* Ta2NbC2Si [I4mm], substitutional hafnium impurity at the niobium site, 1/5 substitution: DFT-PBEsol (remark: doubtful: it includes the strain energy of another functional's geometry) ΔE_sub -0.4 eV
* C2Si3 [Cm], substitutional boron impurity at the silicon site (site 2 of 6), 4.17% B doping: DFT (r2SCAN) D(E) averaged from about 0.4 eV below to about 0.4 eV above E_F 0.061 states/eV per atom
* zinc-blende AlAs [F-43m], (110) slab, 14.1 Å thick film: DFT-PBEsol electron affinity (EA) 4.5 eV; vs experiment: AlAs (F-43m): electron affinity 3.5 eV (300 K)
* InGa2N3 [Cmc2_1], (100) slab, 5.0 Å thick film: revPBE+D3(BJ) E_vac − E_VBM 5.8 eV
* ordered AlP0.5As0.5 [R3m], (11-20) slab, 7.9 Å thick film: PET-OMAD-S+D3(BJ) (machine-learned potential) E_surf 1.1 J/m2
* Cd3SSe2 [I-4m2], (100) slab, 6.5 Å thick film: DFT-PBE computed VBM–CBM gap 1.5 eV
* LaCuOSe [P4/nmm], Zr substituting for La, 1 in 8: RPBE total spin moment m_s of the cell 0.935 Bohr magnetons, maximum local spin moment 0.524 Bohr magnetons
* CaZn2As2 [P-3m1], (11-20) surface, 4.2 Å film: PBE+D3 E_vac − E_VBM 4.7 eV